Calculated properties

Crystal; Symmetry; System; Functional; Remark; Magnetic moment [μB/atom]; lab value
MnBiSbTe4; -; sheet; DFT (PBEsol); -; 0.7; -
tetragonal Fe-Co-Pt compound Fe₄CoPt₃; I4/mmm, No. 139; -; DFT (PBE); -; 1.7; -
trigonal barium lanthanum iron oxide Ba₂LaFe₃O₉; P3̄m1, No. 164; external pressure of 10 GPa; DFT (LDA); -; 0.6; -
cubic Pd-Fe compound Pd₃Fe; Pm3̄m, No. 221; fixed Co₃Fe cell; DFT (r2SCAN); -; 1.1; unstrained Pd3Fe (phase not stated): saturation moment per atom = 1.09 μB (atomically ordered, extrapolated to 0 K and infinite field, magnetic induction)
monoclinic Co-Ni-Al compound CoNiAl₂; Pm, No. 6; -; DFT (PBE); -; 0.1; -
orthorhombic strontium manganese vanadium oxide Sr₄MnVO₈; Cmmm, No. 65; -; DFT (r2SCAN); -; 0.0; -
orthorhombic MoLiPO₅; Pnma, No. 62; ε_biax = +0.5% in the (100) plane; DFT (LDA); -; 0.2; -
cubic cesium copper fluoride Cs₂CuF₆; Fm3̄m, No. 225; -; rSCAN; -; 0.1; -
orthorhombic Ti-Fe-Co compound TiFe₃Co₂; Cmmm, No. 65; ε_biax = -1% in the (010) plane; DFT (PBE); doubtful; 1.5; -
TiWCo4; F-43m; -; revTPSS; -; 0.3; -
cubic Mn-Pt-Ni compound MnPtNi₆; Fm3̄m, No. 225; ε_[001] = +1.5%, uniaxial; DFT (PBEsol); -; 0.9; -
monoclinic cobalt ruthenium silicide CoRu₃Si₄; Pm, No. 6; -; DFT (PBE); -; 0.1; -
rhombohedral gadolinium silver sulfide GdAgS₂; R3m, No. 160; -3.6% biaxial strain in (0001), no Poisson relaxation; DFT (PBE); -; 1.8; -
cubic Nb-V compound NbV; Pm3̄m, No. 221; fixed NbW cell; rSCAN; doubtful; 0.7; -
orthorhombic lutetium iron oxide Lu₂Fe₂O₅; Pbam, No. 55; -; PBE+U; -; 0.0; -
monoclinic Co-Pd-Ni compound CoPd₃Ni₂; C2/m, No. 12; -; DFT (PBEsol); -; 0.7; -
WCrO4; Immm; +4.5% shear strain between [001] and [010]; DFT (LDA); -; 0.0; -
rhombohedral Bi₂MnSe₂Te₂; R3m, No. 160; +2% biaxial strain in (0001), no Poisson relaxation; PBE+D3(BJ); -; 0.7; -
triclinic iron tantalum oxide Fe₄Ta₂O₉; P1, No. 1; -; DFT (r2SCAN); -; 0.0; -
rhombohedral iron manganese tin oxide FeMn₂SnO₆; R3, No. 146; -; BLYP; not the ground state; 1.2; -
ReMnAl2Sn2; P-4m2; -; DFT (PBEsol); -; 0.4; -
tetragonal manganese nickel gallium nitride Mn₂NiGaN; P4/mmm, No. 123; -; DFT (PBEsol); -; 0.7; -
trigonal thallium lithium iron fluoride Tl₂LiFeF₆; P3̄m1, No. 164; -; DFT (PBE); -; 0.5; -
orthorhombic rubidium magnesium chromium fluoride RbMgCrF₇; Cmcm, No. 63; -; PBE+U; -; 0.2; -
orthorhombic Cu-Co-Pt-Ni compound CuCoPtNi; Pmmm, No. 47; ε_biax = +1.5% in the (100) plane; DFT (PBEsol); -; 0.7; -
orthorhombic Co-Ag-Sn compound Co₅AgSn₂; Amm2, No. 38; external pressure of 5 GPa; DFT (PBEsol); doubtful; 0.5; -
La2CoZrO6; P4/mmm; -; AM05; -; 0.0; -
ScFe5; P6/mmm; at 2 GPa; DFT (PBE); -; 1.5; -
hexagonal molybdenum rhenium telluride MoReTe₄; P6̄m2, No. 187; -; rev-vdW-DF2; -; 0.1; -
CdCl2-type nickelous chloride; -; external pressure of 1.5 GPa; PBE+D3(BJ); -; 0.7; -
tetragonal Fe-Co-Pt compound Fe₆CoPt; P4/mmm, No. 123; -; DFT (PBE); -; 2.3; -
LiCo2O4; Imma; -; DFT (r2SCAN); -; 0.0; -